Computed values

According to r2SCAN, Mg5S4Te (space group I-4m2) (+2% biaxial strain in the (001) plane) has a volume of 25 Å³ per atom. According to AM05, TiTa3Nb2C6 (titanium tantalum niobium carbide) (space group P3m1) has a computed band gap of 0.0 eV. At the HISS level, β-Co2As2O7 shows a computed band gap of 5.2 eV. According to PBEsol, CuMn2As2O8 (space group P-1) has a net magnetic moment of 0.7 μB per atom. At the TASK level, InB3N4 (space group P-43m) shows a mean electron effective mass of 0.81 electron masses. At the revTPSS level, Ta2NbW5 intermetallic (space group P-4m2) shows a density of states within about 0.2 eV of the Fermi level of 0.486 states/eV per atom. According to r2SCAN, Cs2SiH6 (space group Fm-3m) has a formation energy of -0.3 eV per atom. According to HSE06, CrAg3Te4 (space group P-43m) has a net magnetic moment of 0.1 μB per atom. At the PBEsol level, InGaB2P3Sb (space group Cm) shows a volume of 18 Å³ per atom. At the LAK level, BaSr2SnO (barium strontium tin oxide) (space group P4/mmm) shows a volume of 30 Å³ per atom. At the r²SCAN+D3(BJ)+SOC level, brownmillerite-type Sr2In2O5 (ε_[100] = +0.8%, uniaxial) shows an energy relative to the unstrained cell of 0.325 meV/atom and a uniaxial stress, positive in tension of 0.842 GPa. At the HSE06 level, Li4SO3H4 (space group Pm) shows a volume of 10 Å³ per atom. At the HISS level, NbTa2Mo5 intermetallic (space group I4/mmm) shows a computed band gap of 0.0 eV. At the r2SCAN level, FeCo3Mn4 intermetallic (space group Im-3m) (remark: doubtful) shows a volume of 12 Å³ per atom. At the optPBE-vdW level, WPt2Se4Te2 (space group C2/m) shows a formation energy of -0.2 eV per atom. At the PBEsol on HSE06 bands + SOC level, TiSiC2 (space group P-4m2) shows an electron mobility at 300 K (mean over directions) of 971.1 cm²/(V s), an electron mobility at 300 K (along c) of 1652 cm²/(V s), an electron mobility at 300 K (across the stress, on average) of 1141 cm²/(V s), a hole mobility at 300 K (mean over directions) of 195.2 cm²/(V s), a hole mobility at 300 K (in the basal plane) of 119.7 cm²/(V s) and a hole mobility at 300 K (along c) of 346.3 cm²/(V s).